Simulation summary

According to r2SCAN, an O atom (bonded to 1 In and 2 Ga; 3.79 Å from the defect) at interstitial H (charge +1; as a hydroxyl; nearest metals Zn at 2.3 Å, In at 2.5 Å, Zn at 2.8 Å, In at 2.9 Å and Zn at 3.1 Å) in a-InGaZnO4 (cooling rate 270 K/ps) (remark: such values missed their lab check; a learned potential made the glass) has a C_Q (e²qQ/h) of ¹⁷O of 3.84 MHz and an EFG asymmetry parameter η of 0.66.

According to r2SCAN, an O atom (bonded to 1 Ga and 2 Zn at 1.81 to 2.05 Å) in amorphous InGaZnO_x (In/Ga/Zn molar ratio 1/1/2) (defect-free, quenched sample 3) (remark: such values missed their lab check; a learned potential made the glass) has a C_Q (e²qQ/h) of ¹⁷O of -3.35 MHz and an EFG asymmetry parameter η of 0.58.